Calculated properties

| crystal | system | functional | d_Ga-Br [Å] |
|---|---|---|---|
| gaseous gallium tribromide (GaBr3) | Ga atom (bonded to 3 Br), molecule in isolation | r2SCAN+rVV10 | 2.25 |